First-principles data

## α-cristobalite SiO$_2$(101) surface with 4.9 single silanol groups per nm², band of the Si-O stretch of O bonded to Hf and Si (mixed with the O-C stretch of CH3 bonded to O; one mode per cell) at the reacting site after the step O-H* + Hf(OMe)4 → O-Hf(OMe)3* + MeOH, 1.6 nm² cell
r²SCAN+rVV10 results
remark: not checked against measurements; the product may have lower forms
out-of-plane IR intensity per cell: 540 km/mol

## Si substituting for Al at the Σ5 (210)[001] symmetric tilt grain boundary in CsCl-type NiAl, 5.45 solute atoms per nm²
r²SCAN results
minimum Si-Ni internuclear distance: 2.31 Å
minimum Si-Al internuclear distance: 2.83 Å
smallest distance between two Si atoms: 2.86 Å
Bader charge q$_B$ of the Si impurity: 0.39 e
increase in normal expansion over the pure, solute-free grain boundary: -0.06 Å